At the r2SCAN meta-GGA level, a (100) slab of CaSb2O6 (calcium metaantimonate) in P4_2/mnm shows an ionization potential of 8.14 eV.

At the r2SCAN meta-GGA level, MgBeSi2P4 in I-4 (remark: no self-trapped carrier was found) shows a STH binding energy of 0.00 eV.

According to the study of a defect (r2SCAN+rVV10, against HSE06's band edges), interstitial F in Hg2CdTe3 in Cc has an E_form (mid-gap Fermi level, growth conditions favoring the defect) of 1.07 eV and a formation energy of the interstitial with the Fermi level at midgap, referenced to the pure element of -2.21 eV.

According to HSE06 with spin-orbit coupling where it matters, averaged at 300 K, over all directions, CdAu2SnTe2Se2 in C2 has an average hole effective mass (HSE06) of 0.69 m_0.